DFT results

## tetragonal Ca₄YNi₈Si₂ (No. 88)
r2SCAN meta-GGA results
atomic volume: 15 Å³/atom

## CsTa2WTeSe3S2 (Cm)
r2SCAN meta-GGA results
atomic volume: 28 Å³/atom

## BeAuF7 (P3)
r2SCAN+rVV10 results
atomic volume: 14 Å³/atom

## rhombohedral B₆PoO₁₂ (No. 148)
r2SCAN meta-GGA results
atomic volume: 13 Å³/atom